Calculated properties

ordered SnSe1.5Te0.5 (P3m1, no. 156); optB88-vdW (remark: doubtful: it includes the strain energy of another functional's geometry); formation energy: -0.07 eV/atom